First-principles data

polar orthorhombic (Pca21) Hf0.5Zr0.5O2 with Ga on 12.5% of the cation sites and Ta on 12.5% of the cation sites, stress-free, one quasi-random Hf12Zr12Ga4Ta4O64 cell, uniform polarization reversal with the polar and spacer layers swapping roles
functional: PBEsol
remark: not checked against measurements; another path to the same state is lower
transition-state energy for polarization switching, relative to the initial polar state: 38.0 meV per formula unit

polar Pca2₁ Hf₀.₅Zr₀.₅O₂ containing Ga on 6.25% of cation sites together with compensating O-site vacancies on 1.56% of O sites, (111) film at +2% biaxial strain, one quasi-random Hf15Zr15Ga2O63 cell, uniform polarization reversal with oxygen crossing the cation planes, through Pbcm
functional: r2SCAN
remark: not checked against measurements
transition-state energy for polarization switching, relative to the initial polar state: 175.5 meV per formula unit
energy of the polarization-reversed state with respect to the starting state, for a fixed dopant arrangement: 11.2 meV per formula unit
P_s = ΔP/2 along the c axis: 77.9 μC/cm2

Sc/Ta co-substituted Pca2₁ HfO₂ (Sc on 12.5% of cation sites, Ta on 12.5% of cation sites), stress-free, one quasi-random Hf24Sc4Ta4O64 cell, lowest unconstrained path found for polarization reversal in 32 formula units
functional: PBEsol
remark: not checked against measurements
transition-state energy for polarization switching, relative to the initial polar state: 53.4 meV per formula unit

6.25% Ce-substituted polar orthorhombic ZrO₂ (Pca21) with layer-by-layer dopant filling of adjacent cation planes normal to b, stress-free, Zr30Ce2O64 cell, uniform polarization reversal through the tetragonal structure
functional: r²SCAN+rVV10
remark: not checked against measurements
transition-state energy for polarization switching, relative to the initial polar state: 34.0 meV per formula unit
energy of the polarization-reversed state with respect to the starting state, for a fixed dopant arrangement: -0.1 meV per formula unit
P_s = ΔP/2 along the c axis: 51.3 μC/cm2